Simulation summary

MgPdZn2 [P4/mmm] by r2SCAN → lowest optical phonon frequency at Γ (imaginary shown as negative) 115.9 cm-1, phonon-limited basal-plane resistivity at 300 K 6.177 μΩ·cm, phonon contribution to the c-axis resistivity at 300 K 7.872 μΩ·cm, total EPC strength λ 0.383, electronic mean free path at T = 300 K 13.60 nm